Calculations on the reaction Zr(C2H5)* + 3 F* → Zr vacancy + ZrF3(C2H5)(g) at a top Zr atom (originally bonded to 6 F) on ZrF4 in the amorphous phase (1.39 nm² surface cell) with r2SCAN+rVV10 (remark: not checked against measurements; one site of one small amorphous model) yield a desorption energy of the etch product of 3.08 eV.
Calculations on the reaction HfH4* → Hf vacancy + HfH4(g) at a top Hf atom (originally bonded to 6 F) on HfOF2 in the amorphous phase (1.39 nm² surface cell) with HSE06-D3(BJ)//r2SCAN+rVV10 (remark: not checked against measurements; one site of one small amorphous model) yield a desorption energy of the etch product of 4.64 eV.